Calculated properties

We ran DFT (LDA) on C2Nb3 (P4/mbm) and found that its near-Fermi-level density of states (DOS, window half-width ≈ 0.2 eV) is 0.458 states/eV per atom.
We ran rVV10 on C10H8Br2Cl2P2Pt (P-1) and found that its formation enthalpy is -0.2 eV/atom.
We ran DFT (LDA) on CuO3Pt (R-3) and found that its near-Fermi-level density of states (DOS, window half-width ≈ 0.2 eV) is 0.768 states/eV per atom.
When Pt2Se5Te3Zr2 (Pm) (under uniaxial strain of +1.6% in the [010] direction) is calculated with rev-vdW-DF2, the atomic volume is 25 Å^3/atom.
When Ag6Si (P4/mmm) is calculated with AM05, the bulk modulus B_0 is 106 GPa.
We ran r2SCAN+rVV10 on Ca3CoO (Pm-3m) and found that its formation enthalpy is -1.1 eV/atom.
We ran PET-OMat-S (machine-learned potential) on Nb4ZnAlC2 (P-6m2) and found that its atomic volume is 15 Å^3/atom.
When GaBNSb (P3m1) (at 3 GPa) is calculated with DFT-r2SCAN, the near-Fermi-level density of states (DOS, window half-width ≈ 0.4 eV) is 0.135 states/eV per atom.
When Mo6SnPb (Pm-3) (+0.75% biaxial strain in the (001) plane) is calculated with PET-OMAD-S (machine-learned potential), the E(ε) − E(0) is 2.616 meV per atom and the mean in-plane normal stress in the tension-positive convention is 3.352 GPa.
We ran PET-MAD-S 1.6 (machine-learned potential) on InPd2Sr (Pmma) and found that its atomic volume is 23 Å^3/atom.
When C5GeSi4Sn2 (Pmm2) (P = 5 GPa) is calculated with DFT (LDA), the near-Fermi-level density of states (DOS, window half-width ≈ 0.4 eV) is 0.074 states/eV per atom.
We ran PET-OMAD-S (machine-learned potential) on AsLa2O8P (I-4) (under uniaxial strain of -1% in the [100] direction) (remark: doubtful: the cells may differ in a second way, such as a distortion that only some of them made, so their differences needn't come from the stated change) and found that its E(ε) − E(0) is -2.021 meV per atom and its σ_uniaxial (tensile > 0) is -1.951 GPa.